{"formula": "Zr8SiC3", "sg": "R-3m", "xc": "AM05", "calculated energy band gap [eV]": 0.00}